Simulation summary

At the r²SCAN+rVV10 level, Rb6H2I3Br in C2/m shows a theoretical E_gap of 4.03 eV.
At the r²SCAN shifted to the HSE06 gap level, IrCaSiO6 in P-31c shows an index of refraction at 589 nm for light polarized perpendicular to the c-axis of 3.55 and a nc(589 nm) of 2.30.
According to r2SCAN, CaLa2Pd3 in P4/mmm has an intraband plasma frequency of 4.69 eV, a root-mean-square Fermi velocity of 6.07 ×10⁵ m/s, a ρ·λ of 14.4 ×10⁻¹⁶ Ω m², a minimum plasma energy ħω_p of 4.55 eV, an ωp,max of 4.76 eV and a resistivity–mean free path product along the best axis of 14.0 ×10⁻¹⁶ Ω m².
According to r²SCAN+rVV10, LuTlSe2 in R-3m has a conduction-band density-of-states effective mass of 2.3 m0, an effective conduction band density of states (300 K) of 8.6e+19 cm^-3, an energy difference between the first and second conduction bands of 0.25 eV, an effective mass of a hole (m*h) of 0.27 m0, a hole density-of-states effective mass of 0.31 m0 and an effective density of states at the valence band edge at 300 K of 4.4e+18 cm^-3.
At the r2SCAN level, Y2ZnPtO6 in P21/c shows an average Bader volume of Y of 12.1 Å³, an average Bader volume of Zn of 8.3 Å³, an average Bader volume of Pt of 12.2 Å³ and an average Bader volume of O of 11.9 Å³.
At the r²SCAN shifted to the HSE06 gap level, TiNaIO6 in P-31c shows an index of refraction at 589 nm for light polarized perpendicular to the c-axis of 2.03 and a nc(589 nm) of 1.83.
According to r²SCAN+U, CoNdB5O10 in P21/c has an avg. spin mag. moment per Co (own + induced) of 3 Bohr magnetons.
At the r²SCAN+rVV10 level, SnK2SbH in P21/m shows a conduction-band density-of-states effective mass of 0.41 m0, an effective conduction band density of states (300 K) of 6.5e+18 cm^-3, an energy difference between the first and second conduction bands of 0.34 eV, an effective mass of a hole (m*h) of 0.51 m0, a hole density-of-states effective mass of 0.69 m0 and an effective density of states at the valence band edge at 300 K of 1.4e+19 cm^-3.